Simulation summary

Crystal & Case & Functional & Re-F distance (breaking bond) [Å] & Re-F Mayer bond order (breaking bond) & H-N distance (breaking bond) [Å] & H-N Mayer bond order (breaking bond) & Re-N distance (forming bond) [Å] & Re-N Mayer bond order (forming bond) \\
\hline
TS of the protolysis ReF6(g) + (CH3)2NNH2(g) → Re(CH3N(CH3)NH)F5(g) + HF(g) & doublet path & ωB97X-D3(BJ) & 2.23 & 0.42 & 1.22 & 0.51 & 2.09 & 1.33 \\